compound	space group	theory	remark	energy of mixing from InGaP2 and InAlP2 in the P3m1 structure [meV/atom]
GaAlIn2P4	No. 8	RPBE	doubtful: it includes the strain energy of another functional's geometry	0.875
Ga3AlIn4P8	No. 156	RPBE	doubtful: it includes the strain energy of another functional's geometry	-0.426